First-principles data

According to transition-state theory on rev-vdW-DF2//r2SCAN+rVV10, the reaction SiH4(g) + Cl* → H* + SiH3Cl(g) (exchange with a surface group; the two bonds swap partners) at a surface Ge atom on Cl-terminated Ge(111) (cell cross-section 1.25 nm² parallel to the surface) (remark: not checked against measurements) has a log10 of the rate of crossing the barrier in s⁻¹ (from the gas at 1 Torr, per free site, 300 °C) of -10.8, a log10 of the rate of crossing the barrier in s⁻¹ (from the gas at 1 Torr, per free site, 400 °C) of -8.7 and a log10 of the rate of crossing the barrier in s⁻¹ (from the gas at 1 Torr, per free site, 500 °C) of -7.2.